crystal, symmetry, system, method, "calculated direct gap Eg,dir [eV]"
titanium orthosilicate (TiSiO4), No. 65, +0.8% biaxial strain parallel to (010), GW (G0W0@PBE), 2.768
InGa2P3, No. 44, -, GW (G0W0@PBE), 2.070
ordered AlP0.25As0.5Sb0.25, No. 6, uniaxial [001] strain of +1.6%, PBEsol, 0.637
Ga3AlSb4, P3m1, -, LDA, 0.157